Ga3N2P (space group P3m1) (+2.4% biaxial strain in the (0001) plane) was studied in PBEsol, where its volume equals 14.5 Å³/atom. orthorhombic Si₇C (space group Amm2) (-3.6% (001) biaxial strain) was studied in LDA, where its density of states within about 0.2 eV of the Fermi level equals 0.122 states/eV per atom.